First-principles data

r²SCAN gives titanium tin carbide MAX phase an E_form of -0.80 eV per atom.

r²SCAN+rVV10 gives orthorhombic Ta3BS (space group Cmcm) an E_form of -0.74 eV per atom.

r²SCAN gives rhombohedral Ca3Pb2Bi2O12 (calcium lead bismuth oxide) (space group R-3) an E_form of -1.73 eV per atom.

r²SCAN gives monoclinic lithium zinc silicate (space group Pc) an E_form of -2.50 eV per atom.

r²SCAN predicts that orthorhombic BaNiC2 (barium nickel carbide) (space group Amm2) has an E_form of -0.10 eV per atom.

r²SCAN+rVV10 predicts that trigonal Na3DyCl6 (sodium dysprosium chloride) (space group P-31c) has an E_form of -2.36 eV per atom.

r²SCAN predicts that rhombohedral TmScS3 (thulium scandium sulfide) (space group R-3) has an E_form of -2.27 eV per atom.

r²SCAN gives trigonal ScCu2P2 (scandium copper phosphide) (space group P-3m1) an E_form of -0.77 eV per atom.

r²SCAN predicts that rhombohedral KYO2 (potassium yttrium oxide) (space group R-3m) has an E_form of -3.02 eV per atom.

r²SCAN+rVV10 gives Nb2O3Br4 (space group C2) an E_form of -1.91 eV per atom.

r²SCAN predicts that monoclinic strontium aluminum fluoride (space group C2/c) has an E_form of -4.01 eV per atom.

r²SCAN gives spinel sodium tungstate an E_form of -2.34 eV per atom. Measurements on it find a formation enthalpy of -1541.8 kJ/mol (cubic, 298 K).